DFT results

[r2SCAN+rVV10] rhombohedral In7P6As in R3m, No. 160, Pb dopant on an In site (Pb_{In}) (site 2 of 7), 1 in every 21 substituted (remark: doubtful): cell spin magnetic moment = 0.111 Bohr magnetons, maximum site-projected spin moment = 0.018 Bohr magnetons
[LDA] Cr8N in P42/mnm, neutral N-on-Cr antisite (8-fold site), 36-atom cell: cell spin magnetic moment = 0.000 Bohr magnetons, maximum site-projected spin moment = 0.000 Bohr magnetons